Simulation summary

1. orthorhombic SrAu2Ge (Cmcm, No. 63): DFT (r2SCAN) plasma energy 3.59 eV, rms Fermi velocity ⟨v_F²⟩^(1/2) 5.61 ×10⁵ m/s, ρ·λ 23.1 ×10⁻¹⁶ Ω m², ω_p,min 2.67 eV, plasma frequency along the direction where it is highest 4.50 eV, figure of merit ρλ along the optimal transport axis 16.6 ×10⁻¹⁶ Ω m²
2. tetragonal La2Pt4Ga3As (P-4m2, No. 115): DFT (r2SCAN) plasma energy 3.99 eV, rms Fermi velocity ⟨v_F²⟩^(1/2) 4.74 ×10⁵ m/s, ρ·λ 15.5 ×10⁻¹⁶ Ω m², ω_p,min 1.77 eV, plasma frequency along the direction where it is highest 4.73 eV, figure of merit ρλ along the optimal transport axis 11.0 ×10⁻¹⁶ Ω m²
3. rhombohedral Ag8Ga6Sn (R-3, No. 148): DFT (r2SCAN) plasma energy 5.95 eV, rms Fermi velocity ⟨v_F²⟩^(1/2) 8.74 ×10⁵ m/s, ρ·λ 12.9 ×10⁻¹⁶ Ω m², ω_p,min 5.86 eV, plasma frequency along the direction where it is highest 6.11 eV, figure of merit ρλ along the optimal transport axis 12.6 ×10⁻¹⁶ Ω m²
4. CaLaIr4Si4 (P4/mmm): DFT (r2SCAN) plasma energy 4.11 eV, rms Fermi velocity ⟨v_F²⟩^(1/2) 6.07 ×10⁵ m/s, ρ·λ 18.4 ×10⁻¹⁶ Ω m², ω_p,min 3.59 eV, plasma frequency along the direction where it is highest 5.00 eV, figure of merit ρλ along the optimal transport axis 12.6 ×10⁻¹⁶ Ω m²
5. monoclinic Zr3CoSi3 (C2/m, No. 12): DFT (r2SCAN) plasma energy 1.62 eV, rms Fermi velocity ⟨v_F²⟩^(1/2) 2.23 ×10⁵ m/s, ρ·λ 44.9 ×10⁻¹⁶ Ω m², ω_p,min 1.51 eV, plasma frequency along the direction where it is highest 1.71 eV, figure of merit ρλ along the optimal transport axis 42.3 ×10⁻¹⁶ Ω m²
6. Ca2Pd3Pt (R-3m): DFT (r2SCAN) plasma energy 4.00 eV, rms Fermi velocity ⟨v_F²⟩^(1/2) 4.43 ×10⁵ m/s, ρ·λ 14.6 ×10⁻¹⁶ Ω m², ω_p,min 3.67 eV, plasma frequency along the direction where it is highest 4.60 eV, figure of merit ρλ along the optimal transport axis 11.3 ×10⁻¹⁶ Ω m²
7. tetragonal Ti4IrPd (P4/mmm, No. 123): DFT (r2SCAN) plasma energy 3.75 eV, rms Fermi velocity ⟨v_F²⟩^(1/2) 4.00 ×10⁵ m/s, ρ·λ 14.5 ×10⁻¹⁶ Ω m², ω_p,min 2.60 eV, plasma frequency along the direction where it is highest 4.21 eV, figure of merit ρλ along the optimal transport axis 11.6 ×10⁻¹⁶ Ω m²
8. monoclinic Ca2AuSi (P21/m, No. 11): DFT (r2SCAN) plasma energy 2.62 eV, rms Fermi velocity ⟨v_F²⟩^(1/2) 3.65 ×10⁵ m/s, ρ·λ 28.4 ×10⁻¹⁶ Ω m², ω_p,min 1.66 eV, plasma frequency along the direction where it is highest 3.56 eV, figure of merit ρλ along the optimal transport axis 16.6 ×10⁻¹⁶ Ω m²